GaZnAu₂In in P3m1, trigonal / HSE03 (remark: doubtful: it relaxed to a cell whose proportions differ from the given one's by over 8%) / calculated band gap 0.00 eV
Pd₃Si₂ in R-3m, rhombohedral / r2SCAN meta-GGA / calculated band gap 0.00 eV
AlHf₂ in P6₃/mmc, hexagonal / DFT (PBEsol) / energy of formation -0.28 eV per atom
Ga₄ZnMgO₈ in F-43m, cubic / r2SCAN meta-GGA (remark: doubtful) / hole mass (harmonic mean over directions) 2.424 m_e
TlInPbBr2I2 in Cm / r2SCAN meta-GGA / mean electron mass 0.54 electron masses
Rh₆Os₃NbTa₂ in C2/m, monoclinic / DFT (PBEsol) / longitudinal speed of sound in a polycrystal 5.870 km/s / transverse speed of sound in a polycrystal 3.317 km/s / elastic Debye temperature 451.7 K
Ba₂SbH in P4/nmm, tetragonal / HSE06 hybrid DFT / calculated smallest direct gap 1.169 eV
Pd₂ReTi₃ in P4/mmm, tetragonal / HSE06 hybrid DFT / density of states within about 0.2 eV of the Fermi level 0.507 states/eV per atom / shear modulus (Hill average) 48.85 GPa / Young's modulus (Hill average) 134.6 GPa / elastic constant C11 275.4 GPa / elastic constant C12 138.0 GPa / elastic constant C13 150.5 GPa